Compound & Space group & Theory & VRH shear modulus G [GPa] & E$_{VRH}$ [GPa] & c$_{11}$ [GPa] & c$_{12}$ [GPa] & c$_{44}$ [GPa] & measured \\
\hline
cubic CdS & #216 & Stillinger-Weber (force field) & 41.66 & 101.8 & 108.0 & 37.56 & 46.58 & CdS (P63mc): shear modulus 15 GPa, Young's modulus 42 GPa \\